DFT results

Q: What does RPBE//rev-vdW-DF2 give for cyclo[CH2CH2CHCHCH2CHCHCH]* to cyclo[CH2CHCHCHCH2CHCHCH]* + H* over Al-terminated θ-CuAl2(001) (remark: not checked against measurements)?
A: The reaction energy at infinite separation of the adsorbed species is 0.19 eV.

Task: estimate the r2SCAN result for interstitially incorporated Bi in amorphous Al2O3 (q = 0, ensemble mean over amorphous models, lowest-energy site in each) (remark: a learned potential made the glass).
Answer: Bader charge on the Bi atom 0.06 e and M_tot 1 μB